First-principles data

rock-salt calcium telluride [Fm-3m], (210) surface, terminated by a half layer of CaTe over CaTe by r2SCAN+rVV10 -> surface formation energy 0.69 J/m^2
magnesium telluromolybdate [P2_12_12], magnesium-on-tellurium antisite by r2SCAN+rVV10 with HSE06 band edges (remark: further charges may be stable) -> unpaired electron count at charge 0 0.00, unpaired electron count at charge -1 1, unpaired electron count at charge -2 0.00
ThHTeBr [R3m] by r2SCAN+rVV10 -> E_form -1.40 eV per atom
silver aluminate [Pna2_1], vacant aluminum site by HSE06 -> (−2/−3) CTL above the VBM 2.32 eV, (−2/−3) CTL below the CBM 0.07 eV